Simulation summary

Crystal	Space group	Functional	Result
La3N2S	P-3m1	PBEsol	lowest zone-centre optic mode frequency (negative when imaginary) 81.71 cm⁻¹; phonon-limited basal-plane resistivity at 300 K 24.09 μΩ cm; ρc (phonon-limited, 300 K) 132.7 μΩ cm; electron-phonon coupling strength λ 0.295; 300 K electron mean free path 8.383 nm
Ge3SeTe2	P3m1	HSE06	lowest zone-centre optic mode frequency (negative when imaginary) 52.88 cm⁻¹
Au2BiCs4Sb	Amm2	PET-OMat-S (machine-learned potential)	lowest zone-centre optic mode frequency (negative when imaginary) 24.94 cm⁻¹
In2Al2As3Sb	Amm2	PET-OMAD-S (machine-learned potential)	lowest zone-centre optic mode frequency (negative when imaginary) 35.86 cm⁻¹; average κL at 300 K 11.26 W/(m·K); isotropic average of the lattice thermal conductivity tensor at 300 K in the absence of isotopic disorder 11.30 W/(m·K)